Si(001) 2×1 surface without co-adsorbates, reaction SiH2* → SiH* + H* (decomposition of an adsorbed fragment; the group's H moves to a surface Si atom that is bonded to its site) bridging neighbouring atoms of two dimers in one row (Si and Si), periodic surface cell, 2.36 nm²; HSE06-D3(BJ)//r²SCAN+rVV10 (remark: not checked against measurements; the reference surface relaxed to a lower form); reaction energy 0.22 eV; reaction energy (to the product, at the best site found) -0.40 eV
the reaction CCHCC* → CHC* + C2* on Al/Co-terminated CoAl(110); r²SCAN+rVV10//rev-vdW-DF2 (remark: not checked against measurements; the program warned about an electronic state; the slab's lower magnetic state isn't used); reaction energy (each species adsorbed separately) 0.42 eV